SiCl₄* → SiCl₃* + Cl* on Co/Si-terminated CoSi(100); r²SCAN+rVV10//rev-vdW-DF2 (remark: the same calculation in rev-vdW-DF2 missed its lab check; the slab's lower magnetic state isn't used); E_TS − E_IS, with the adsorbed reactant as initial state: 0.64 eV; transition-state energy referenced to the vapour-phase reactant: -0.10 eV
AlHBr₂(ads) → AlHBr(ads) + Br(ads) on the W(110) surface; rev-vdW-DF2 (remark: this method missed its lab check; the saddle is mainly another motion than the bond's breaking); E_TS − E_IS, with the adsorbed reactant as initial state: 0.06 eV; transition-state energy referenced to the vapour-phase reactant: -2.93 eV
the reaction CH3CH2CH2CH2* → CH3CH2CH2CH* + H* on Rh(211); r²SCAN+rVV10//rev-vdW-DF2 (remark: the same calculation in rev-vdW-DF2 missed its lab check; the slab's lower magnetic state isn't used); E_TS − E_IS, with the adsorbed reactant as initial state: 0.33 eV
the reaction cyclo[C(CHC)CHCHCHCH]* → cyclo[C(CHC)CCHCHCH]* + H* on Ru(0001); rev-vdW-DF2 (remark: this method missed its lab check); E_TS − E_IS, with the adsorbed reactant as initial state: 1.23 eV
reaction Ni(CH₂CHCH)* → Ni* + CH₂CHCH* on Al/Ni-terminated NiAl(110); optB88-vdW//rev-vdW-DF2 (remark: the same calculation in rev-vdW-DF2 missed its lab check); E_TS − E_IS, with the adsorbed reactant as initial state: 0.83 eV
CH₂CH(ads) → CH₂C(ads) + H(ads) on Si-terminated TaSi₂(101̄2); RPBE//rev-vdW-DF2; E_TS − E_IS, with the adsorbed reactant as initial state: 0.94 eV
NiSi(111), Ni/Si-terminated: SiH₂SiH₂* → 2 SiH₂*; r²SCAN+rVV10//rev-vdW-DF2 (remark: the same calculation in rev-vdW-DF2 missed its lab check); E_TS − E_IS, with the adsorbed reactant as initial state: 0.29 eV
reaction Si(CH3)(N(C(CH3)(NCH3))(CH3))* → SiN(C(CH3)(NCH3))(CH3)* + CH3* on Ir(111); optB88-vdW//rev-vdW-DF2 (remark: the same calculation in rev-vdW-DF2 missed its lab check); E_TS − E_IS, with the adsorbed reactant as initial state: 1.60 eV
cyclo[CH(SiI₂)CHCHCHCH]* decomposition to adsorbed cyclopentadienyl and SiI₂* over Si-terminated tetragonal MoSi₂(112); optB88-vdW//rev-vdW-DF2 (remark: the same calculation in rev-vdW-DF2 missed its lab check; the surface itself rearranges); E_TS − E_IS, with the adsorbed reactant as initial state: 1.14 eV
reaction Mo(EtCp)* → Mo* + (EtCp)* on Mo(110); r²SCAN+rVV10//rev-vdW-DF2 (remark: the same calculation in rev-vdW-DF2 missed its lab check); E_TS − E_IS, with the adsorbed reactant as initial state: 0.32 eV
elementary step cyclo[C(CH₂CH₃)(SiCl₂)CHCHCHCH]_ads → cyclo[C(CH₂CH₃)(SiCl)CHCHCHCH]_ads + Cl_ads at the Si-terminated NiSi₂(111) surface; RPBE//rev-vdW-DF2; E_TS − E_IS, with the adsorbed reactant as initial state: 0.88 eV
the reaction SiN(CH3)2* → N(CH3)2* + Si* on Si-terminated Mo3Si(110); RPBE//rev-vdW-DF2; E_TS − E_IS, with the adsorbed reactant as initial state: 0.14 eV